First-principles data

Task: estimate the rev-vdW-DF2//r2SCAN+rVV10 result for the reaction LaCp3 → C15H14La* + H* (by C-H scission, on the surface's metal atoms; LaCp3 = tris(cyclopentadienyl)lanthanum) at a full inhibitor layer of aniline (bound by aniline → C6H6N* + ½ H2; 4.5 per nm²), less one molecule per cell, on bare TiN(100) (1.78 nm² cell) (remark: not checked against measurements; other bonds change too).
Answer: reaction energy (from the separated reactants to the adsorbed products) 0.22 eV

Q: What does rev-vdW-DF2//r2SCAN+rVV10 give for the reaction Rh(acac)3 → C15H20O6Rh* + H* (by C-H scission; Rh(acac)3 = tris(acetylacetonato)rhodium) on bare Ru(0001) surface (1.57 nm² periodic slab model) (remark: r2SCAN+rVV10 missed its lab check on barriers; crowded by its periodic images; the adsorbed molecule has a nearly broken bond)?
A: The activation barrier (from the adsorbed state) is 0.87 eV.

Q: What does transition-state theory on r2SCAN+rVV10 give for HfCl4 adsorbed on a full inhibitor layer of phenol (bound by phenol → C6H5O* + ½ H2; 2.7 per nm²), less one molecule per cell, on bare W(110) surface (surface cell area 1.48 nm², p = 10 Pa) (remark: not checked against measurements; with estimated vibrations)?
A: The log10 of the equilibrium fractional coverage by the intact molecule, ignoring reactions (250 °C) is 0.0.

Task: estimate the optB88-vdW//r2SCAN+rVV10 result for the reaction C4H12NSi* + H2O → C4H13NOSi + H* at a full inhibitor layer of bis(dimethylamino)dimethylsilane (bound by SiMe2(NMe2)2 + H* → SiC4H12N* + C2H7N; 2.0 per nm²) on amorphous MoO$_3$ with 4.1 OH/nm² (model of the native oxide on Mo) (1.46 nm² periodic slab model) (remark: r2SCAN+rVV10 missed its lab check on layers' densities and losses; from a constrained structure, not a true saddle; one patch of a glass that a learned potential made).
Answer: activation barrier (from the adsorbed state) 0.68 eV and transition-state energy (relative to the separated reactants) -0.16 eV

Q: What does transition-state theory on optB88-vdW//r2SCAN+rVV10 give for the reaction C4H9S* → C4H9* + S* at a full inhibitor layer of butanethiol (bound by BuSH → C4H9S* + ½ H2; 5.9 per nm²) on bare Cu(100) surface (1.01 nm² periodic slab model) (remark: r2SCAN+rVV10 missed its lab check on layers' densities and losses; with estimated vibrations)?
A: The Arrhenius activation energy of the forward reaction (250 °C) is 0.86 eV, the log10 of the rate constant of the forward reaction in s⁻¹ (250 °C) is 5.2 and the log10 of the forward rate per site in s⁻¹, ignoring the reverse reaction (250 °C) is 5.2.

Q: What does HSE06-D3(BJ)//r2SCAN+rVV10 give for the reaction C8H11O2Si* + H2O → C8H12O3Si + H* at a full inhibitor layer of trimethoxy(phenyl)silane (bound by SiPh(OMe)3 + H* → SiC8H11O2* + CH4O; 2.1 per nm²) on amorphous SiO2 with 4.1 OH per nm² (1.45 nm² cell) (remark: r2SCAN+rVV10 missed its lab check on layers' densities and losses; a higher saddle may lie on the way; one patch of a glass that a learned potential made; the slab has a lower form)?
A: The activation barrier (from the adsorbed state) is 1.69 eV and the transition-state energy (relative to the separated reactants) is 1.05 eV.

Q: What does r2SCAN+rVV10 give for the reaction O-H* + HfCp(OMe)3 → O-Hf(OMe)3* + CpH (HfCp(OMe)3 = (cyclopentadienyl)trimethoxohafnium) at a full inhibitor layer of aniline (bound by aniline + OH* → C6H6N* + H2O; 4.2 per nm²), less one molecule per cell, on a-HfO$_2$ slab with 6.7 surface OH per nm² (1.19 nm² periodic slab model) (remark: one patch of a glass that a learned potential made)?
A: The Bader charge of the reacting H atom at the transition state is 0.40 e, the Bader charge of the reacting Hf atom at the transition state is 2.65 e and the Bader charge of the reacting C atom at the transition state is -0.18 e.

Task: estimate the transition-state theory on rev-vdW-DF2//r2SCAN+rVV10 result for the reaction Ru(tmm)(CO)3 → Ru(tmm)(CO)2* + CO (Ru(tmm)(CO)3 = tricarbonyl(trimethylenemethane)ruthenium) at a full inhibitor layer of (dimethylamino)trimethylsilane (bound by SiMe3(NMe2) + H* → SiC3H9* + C2H7N; 2.8 per nm²) on hydroxylated w-ZnO(0001) with 5.6 bridging OH nm⁻² (surface cell area 1.44 nm², p = 10 Pa) (remark: not checked against measurements; a structure isn't fully relaxed; from a constrained structure, not a true saddle; the polar slab has an unscreened field; with estimated vibrations).
Answer: log10 of the rate constant of the reaction from the adsorbed state in s⁻¹ (250 °C) -22.6

Q: What does transition-state theory on ωB97M-V//r2SCAN+rVV10 give for the reaction O-H* + AlMe2(OiPr) → O-AlMe2* + iPrOH (AlMe2(OiPr) = isopropoxodimethylaluminium) at a full inhibitor layer of (dimethylamino)trimethylsilane (bound by SiMe3(NMe2) + H* → SiC3H9* + C2H7N; 2.7 per nm²) on a-Al$_2$O$_3$ slab with 7.2 surface OH per nm² (surface cell area 1.11 nm², p = 10 Pa) (remark: not checked against measurements; one patch of a glass that a learned potential made; the slab has a lower form; the top may be a constrained point on the way into the layer; with estimated vibrations)?
A: The log10 of the net rate per site in s⁻¹, ignoring competing reactions (150 °C) is -0.6, the log10 of the net rate per site in s⁻¹, ignoring competing reactions (250 °C) is -1.3 and the log10 of the net rate per site in s⁻¹, ignoring competing reactions (350 °C) is -1.8.

Task: estimate the HSE06-D3(BJ)//r2SCAN+rVV10 result for H2 adsorbed on wurtzite CoO(0001) with 5.7 bridging OH per nm² (a model of cobalt's native oxide), carrying the product of Mo(CO)6 → Mo(CO)5* + CO (1.40 nm² periodic slab model) (remark: not checked against measurements).
Answer: molecular adsorption energy (negative if bound) -0.15 eV

Task: estimate the transition-state theory on r2SCAN+rVV10 result for the reaction [C9H21NO3Si]H* + Hf(NMe2)4 → [C9H21NO3Si]Hf(NMe2)3* + HNMe2 (Hf(NMe2)4 = tetrakis(dimethylamido)hafnium) at a full inhibitor layer of (3-aminopropyl)triethoxysilane (bound by APTES → SiC9H22NO3* + H*; 1.7 per nm²) on amorphous Si$_3$N$_4$ with surface densities of 4.3 NH$_2$ and 4.3 NH per nm² (surface cell area 1.16 nm², p = 10 Pa) (remark: not checked against measurements; an unconfirmed saddle; its edge-sharing tetrahedra may be unusually reactive; one patch of a glass that a learned potential made; the reference layer relaxed to a lower form; the separated products may be too high; the slab has a lower form; with estimated vibrations).
Answer: log10 of the net rate per site in s⁻¹, ignoring competing reactions (150 °C) -5.4, log10 of the net rate per site in s⁻¹, ignoring competing reactions (250 °C) -5.9 and log10 of the net rate per site in s⁻¹, ignoring competing reactions (350 °C) -6.2

Q: What does r2SCAN+rVV10 give for the reaction MoH2(C5H5)* + H2 → MoH3(C5H5)* + H* (with that H on an atom that held the fragment) on hydroxylated monoclinic ZrO2(-111), with 4.5 bridging OH per nm², carrying the product of O-H* + MoCp2H2 → O-MoH2(C5H5)* + CpH (1.33 nm² periodic slab model) (remark: not checked against measurements)?
A: The reaction energy (from the separated reactants to the adsorbed products) is -0.66 eV.